Simulation summary

Compound; Case; Theory; Remark; Result
F-terminated α-quartz SiO2(0001) (9.7 F/nm²); "etch step (*O)SiF3 + HF(g) + NH3(g) → *OH + NH3(g) + SiF4(g) (HF breaking the last Si-O back bond, with NH3 as the proton's relay; once the site has reacted with 1 HF), simulation box with 1.44 nm² in-plane area"; HSE06-D3(BJ)//r²SCAN+rVV10; "r2SCAN+rVV10 missed its lab check on barriers; a barrierless path may exist"; "activation barrier from an intermediate 0.79 eV; E(TS) − E(separated reactants) -0.19 eV; reverse activation energy relative to the adsorbed products 1.03 eV; effective activation energy Ea,eff (largest rise from any state to any subsequent state, desorption included) 1.13 eV"
otherwise Cl-covered Ge(001)-2×1; "reaction C2H4(g) → C2H4* (addition to dangling bonds; one C atom bonds to each site) at the two atoms of one dimer (bare Ge and bare Ge), 2.56 nm² cell"; r²SCAN+rVV10; this method missed its lab check on barriers; "surface reaction barrier from the adsorbed reactant, E_act 0.30 eV; apparent activation energy (TS relative to the separated reactants) -0.81 eV; barrier for the reverse reaction 0.94 eV"
Si(100)-(2×1), with one H on each dimer atom; etch step (*Si)2(*SiH)Si• + CHF3(g) → (*Si)2(*SiH)SiF + CHF2(g) (the dangling bond taking F from CHF3), 1.18 nm² cell; HSE06-D3(BJ)//r²SCAN+rVV10; "this method missed its lab check on barriers; semilocal DFT tends to lower or remove radicals' barriers"; "E(TS) − E(adsorbed reactants) 1.44 eV; E(TS) − E(separated reactants) 1.28 eV; reverse activation energy relative to the adsorbed products 1.65 eV; effective activation energy Ea,eff (largest rise from any state to any subsequent state, desorption included) 1.44 eV"